Computed values

r²SCAN run on CrFe2SnC (space group C2/m) finished: formation enthalpy = 0.13 eV per atom
r²SCAN run on Hf3Zr2In (space group Cmmm) finished: formation enthalpy = -0.12 eV per atom
r²SCAN run on Al5Pt3La2 (space group Ibam, orthorhombic) finished: formation enthalpy = -1.07 eV per atom
r2SCAN+rVV10 run on C8H16CdCl4N6 (space group P-1) finished: formation enthalpy = -0.26 eV per atom
r²SCAN run on Mg2TiIr5B2 (space group P4/mbm) finished: formation enthalpy = -0.66 eV per atom
r²SCAN run on Ga8PtSc2 (space group P4/mmm, tetragonal) finished: formation enthalpy = -0.54 eV per atom
r2SCAN+U run on LiGd2MoO6 (space group C2/m) finished: formation enthalpy = -2.95 eV per atom
r²SCAN run on ZrV14W (space group Cmmm) finished: formation enthalpy = 0.04 eV per atom